First-principles data

We ran SCAN+rVV10 on ordered In₀.₈Al₀.₂P₀.₈As₀.₂ (I4̄m2) and found that its conduction-band effective mass is 0.09 m₀. We ran r²SCAN on Ag1 In1 Mg1 Se3 (Cm) and found that its conduction-band effective mass is 0.13 m₀. When InAl7N5AsP2 (Pm) is calculated with HSE, the conduction-band effective mass is 0.28 m₀. We ran GGA-PBEsol on Ga1 In1 N6 Sc4 (Cm) and found that its conduction-band effective mass is 0.61 m₀. We ran r2SCAN+D3(BJ)-ATM on Al1 Cu1 In4 Se8 (P4̄2m) and found that its conduction-band effective mass is 0.14 m₀. When Au2HgGeTeSSe2 (P1) is calculated with GGA-PBEsol (remark: doubtful), the conduction-band effective mass is 0.32 m₀. When Cs1 F6 Ga1 Sn1 (P1) is calculated with HSE, the conduction-band effective mass is 0.85 m₀. When Mg3Hf2TiIr3Ga3 (Imm2) is calculated with r²SCAN (remark: doubtful), the conduction-band effective mass is 1.72 m₀. We ran r2SCAN+D4 on Al2 Bi1 O8 Sb1 (Immm) and found that its conduction-band effective mass is 0.25 m₀. When Al7 As6 N1 (R3m) is calculated with r²SCAN, the conduction-band effective mass is 0.19 m₀. When Cd1 Cu2 S4 Si1 (I4̄2m) is calculated with GGA-PBEsol, the conduction-band effective mass is 0.17 m₀. We ran r²SCAN on NaGaSe2O8 (C2/m) and found that its conduction-band effective mass is 0.51 m₀. We ran GGA-PBEsol on Cu2 Mn1 Te4 Zr1 (Fmm2) and found that its conduction-band effective mass is 0.49 m₀. We ran GGA-PBEsol on Ir1 K1 S2 (P3m1) and found that its conduction-band effective mass is 0.39 m₀. We ran rVV10 on ordered Sn₀.₁₂₅Ge₀.₈₇₅AsSe (P2) and found that its conduction-band effective mass is 0.31 m₀. When Ga1 Ir1 S1 (Pmn2₁) is calculated with r²SCAN, the conduction-band effective mass is 0.57 m₀. We ran LDA on Ba1 O9 Sr2 W2 (R3m) and found that its conduction-band effective mass is 0.80 m₀. When Ag2 Cd1 Ge1 S2 Se2 (P1) is calculated with rev-vdW-DF2, the conduction-band effective mass is 0.08 m₀. When ScGa2AlN4 (P2/m) is calculated with LDA, the conduction-band effective mass is 0.29 m₀. When RbIrTe2 (P63/mmc) is calculated with r²SCAN, the conduction-band effective mass is 0.26 m₀. When CsK2Br3 (Immm) is calculated with GGA-PBEsol, the conduction-band effective mass is 0.37 m₀. We ran r²SCAN on cesium hexafluoroiodate(V) (R3̄m) and found that its conduction-band effective mass is 2.29 m₀. When Mg1 O6 Sn1 Ti1 Zn1 (R3) is calculated with GGA-PBEsol (remark: doubtful), the conduction-band effective mass is 0.54 m₀. We ran r²SCAN on ordered In₀.₂Ga₀.₈P (I4̄) (remark: doubtful) and found that its conduction-band effective mass is 0.33 m₀.